Computed values

crystal & symmetry & system & functional & remark & result \\
\hline
I41/amd TiO$_{2}$ (anatase) as a freestanding (112) slab 6 cation layers thick & - & 29 Å² surface cell, 1 HCl added to each of the top and bottom faces & r2SCAN on r2SCAN+rVV10 geometries & not checked against measurements; these methods wrongly put other TiO2 phases below rutile & ΔE vs. bulk rutile (P42/mnm) + free HCl at 0 K 66.4 meV per cation; parent-crystal energy referenced to the bulk P42/mnm rutile phase -42.5 meV per cation \\
corundum-type gallia & - & vacancy on O's site, q = +2, w/o free-carrier scattering, directional avg. & r2SCAN + T-matrix and Boltzmann transport & this method missed its lab check on dopants that give free carriers; the defect's scattering is probably a little low; the change in the bonds probably reaches beyond the atoms calculated; a lower structure may have been missed; this charge state may not be the stable one & κ$_{L}$ at 300 K with 1 × 10¹⁷ defects/cm³ 16.3 W/m-K; κ$_{L}$ at 300 K with 1 × 10¹⁸ defects/cm³ 16.3 W/m-K; lattice heat conductivity for 1 × 10¹⁹ defects per cubic centimeter at 300 K 16.0 W/m-K; lattice contribution to the thermal conductivity at 300 K with 1 × 10²⁰ defects per cm³ 14.0 W/m-K; 300 K lattice thermal conductivity at a defect density of 1E21 cm-3 7.93 W/m-K \\
alpha-boron & R-3m & - & rev-vdW-DF2 & - & closest B–B separation 1.666 angstrom \\
α-quartz silicon dioxide & - & C$_{\mathrm{O}}$–F$_{\mathrm{i}}$, q = +1, point group C1 & RPBE at r2SCAN's lattice & - & F-C bond distance at the defect site 1.293 angstrom \\
La/Al co-doped SrTiO$_{3}$ perovskite (1 La replacing Sr and 1 Al replacing Ti per 4 f.u.) & - & epitaxial (001) film at a biaxial strain of +2%, most stable of the arrangements tested, P1 structure & GGA-PBEsol & not checked against measurements; for one orientation of the dopants & lowest zone-centre optical mode frequency (20-atom cell, LO–TO splitting neglected) 43 cm^-1; highest optical phonon frequency at q = 0 (20-atom cell, no non-analytical correction) 800 cm^-1 \\
gas-phase DI process e⁻ + SiCl$_{3}$(O$_{2}$CH) → 2e⁻ + SiCl$_{3}$⁺ + O$_{2}$CH & - & - & r2SCAN-D4//ωB97X-D3(BJ) & not checked against measurements & thermodynamic threshold (T = 0 K) 12.53 eV \\
4H-silicon carbide & - & point defect Ga$_{\mathrm{Si}}$, at the 2b Wyckoff position with 4 C nearest neighbours, average distance 1.89 Å & r2SCAN with HSE06 band edges & a further charge may be stable; this method missed its lab check & highest stable charge state 0.00 e; minimum stable charge state -1 e \\
the aqueous reaction CH3C(O)OOH + SiHF(GeH3)2 → CH3COOH + SiHF(GeH3)(OGeH3) & - & undissociated molecules at 1 mol/L in pure water, no explicit solvent & DLPNO-CCSD(T)/CBS//B3LYP-D4 plus ωB97M-V/SMD solvation & checked against only a few measurements & Gibbs free energy of reaction at 25 °C -464.1 kJ/mol \\